Calculated properties

binary-encounter-Bethe (BEB) theory on Hartree-Fock orbitals with an ωB97M-V threshold predicts that gaseous InFI2 (name: fluorodiiodoindium) (remark: not checked against measurements) has a total ionization cross section at an incident electron energy of 100 eV of 13.1 Å², a total ionization cross section at an incident electron energy of 200 eV of 10.2 Å², a total ionization cross section at an incident electron energy of 500 eV of 6.06 Å² and a total ionization cross section at an incident electron energy of 1000 eV of 3.70 Å².

LAK on r²SCAN geometries predicts that a Zn atom (bonded to 4 O; 2.46 Å from the defect) at interstitial H (charge +1; as a hydroxyl; nearest metals Zn at 2.5 Å, Zn at 2.5 Å, Zn at 2.5 Å, In at 2.6 Å and In at 2.7 Å) in amorphous mixed oxide of indium, gallium and zinc in the atomic proportions 2:1:2 (remark: such values missed their lab check; a learned potential made the glass; the structure isn't a minimum in HSE06; the sign means little, as η is near 1) has a zinc-67 quadrupolar coupling C_Q of 17.5 MHz.

optB88-vdW//rev-vdW-DF2 predicts that the reaction SiH3I(a) → SiH2I(a) + H(a) on δ-Ni2Si(100), Ni termination, b < a < c axis convention (remark: the same calculation in rev-vdW-DF2 missed its lab check; it probably has a faster way to split) has an energy barrier for the surface reaction from the adsorbed initial state of 0.01 eV and a TS energy vs. gas-phase reactant of -2.10 eV.

DFT (PBEsol) predicts that Ti-doped tetragonal HfO2 (P42/nmc) with 18.8% of the cation sites substituted (stress-free, one quasi-random Hf26Ti6O64 cell) (remark: the same calculation in r2SCAN+rVV10 missed its lab check; the tetragonal cell is distorted, and is tetragonal only on average; the cell is held, and may deform if free) has a mean static k value at fixed strain of 39.5, a smallest principal static relative permittivity, strain-clamped of 20.2, a middle principal static relative permittivity at fixed strain of 34.9 and a largest principal static dielectric constant at fixed strain of 63.4.

HSE06-D3(BJ)//r²SCAN+rVV10 with a ωB97M-V cluster correction gives the etch step (*O)3SiF + HF(g) → (*O)2SiF2 + *OH (HF breaking the Si-O back bond, with a neighbouring group of the surface as the proton's relay) on a-SiO2 slab carrying 1.4 free OH per nm² of surface (at the Si that starts bonded to F at 1.58, O at 1.62, O at 1.64 and O at 1.66 Å, whose 1.62 Å bond breaks, 1.45 nm² cell) (remark: not checked against measurements; one patch of a glass that a learned potential made; one site of one small amorphous model; the surface is metastable, as it has a lower form) a reactant adsorption energy (negative if bound) of -0.38 eV and an energy of the product state with respect to the non-interacting reactants of -1.21 eV.

binary-encounter-Bethe (BEB) theory on Hartree-Fock orbitals with an ωB97M-V threshold predicts that gaseous SiCl(OH) (name: chloro(hydroxo)silicon) (remark: not checked against measurements) has a Maxwellian EII rate coefficient at kT_e = 2 eV of 1.9e-16 m³/s, a Maxwellian EII rate coefficient at kT_e = 3 eV of 1.6e-15 m³/s, a Maxwellian EII rate coefficient at kT_e = 5 eV of 1.1e-14 m³/s and a Maxwellian EII rate coefficient at kT_e = 10 eV of 5.5e-14 m³/s.

r2SCAN meta-GGA gives a Ga atom (bonded to 6 O; 2.52 Å from the defect) at interstitial H (charge +1; as a hydroxyl; nearest metals Ga at 2.3 Å, In at 2.4 Å, Ga at 2.5 Å, Ga at 2.8 Å and In at 3.0 Å) in amorphous mixed oxide of indium, gallium and zinc in the atomic proportions 2:1:1 (remark: not checked against measurements; a learned potential made the glass; without the cell's charged background, about 0.2 eV higher per unit of positive charge; with the core hole its sign may differ) an initial-state Ga 1s core-level shift (CLS) from the mean Ga binding energy in the defect-free film of 0.30 eV and an initial-state Ga 1s core-level shift (CLS) from the same atom's binding energy in the pristine structure of 0.24 eV.

PBE0-D3(BJ)//ωB97X-D3(BJ) gives the gas-phase dissociative electron attachment e⁻ + In(OMe)3 → In(OMe)2⁻ + OCH3 (remark: not checked against measurements) a 0 K thermochemical limit for the reaction of 0.12 eV.

r²SCAN+rVV10//rev-vdW-DF2 predicts that the dissociation step *CH2NCC → *CH2 + *CCN on the (111) facet of NiSi terminated by both Ni and Si (remark: the same calculation in rev-vdW-DF2 missed its lab check) has an energy barrier for the surface reaction from the adsorbed initial state of 1.50 eV.

transition-state theory on r²SCAN+rVV10 predicts that the reaction Si-H + HF → Si-F + H2 of one molecule with one Si-H bond in amorphous SiCN:H dielectric whose H atomic fraction is 21% (represented by Si46N32C26H28) (at one 1.47 Å bond picked for a low transition state, with the attacked Si bonded to 1 H, 2 N and 1 C, and the leaving H to 1 Si) (remark: not checked against measurements; the glass is a bond-switching model; other bonds change too; the highest of 3 saddles; the H passes by way of another atom; a higher saddle may lie on the way; no tunnelling or back reaction) has a log10 of the pre-exponential factor in s⁻¹ at 25 °C, including the zero-point contribution of 13.8, a log10 of the pre-exponential factor in s⁻¹ at 400 °C, including the zero-point contribution of 13.1 and a log10 of the pre-exponential factor in s⁻¹ at 900 °C, including the zero-point contribution of 12.9.

rev-vdW-DF2 on r²SCAN+rVV10 geometries gives Ga (single atom) / free-standing 1L h-BN with one V_N (remark: not checked against measurements) an Eb(top→bottom) through the sheet, referenced to the landing site of 3.50 eV and an activation energy for passing through the sheet from below, starting from the landing site of 3.51 eV.

r²SCAN with HSE06 band edges predicts that Si on Hf's site in monoclinic HfO2 [P21/c] (remark: the carriers may be the host's own; a charge may not be stable; the host's gap may be too narrow; the carriers probably lie mostly on the host's atoms) has a (4+/3+) CTL above the VBM of 0.36 eV, a (4+/3+) CTL below the CBM of 5.32 eV, a (3+/2+) CTL above the VBM of 0.38 eV and a (3+/2+) CTL below the CBM of 5.30 eV.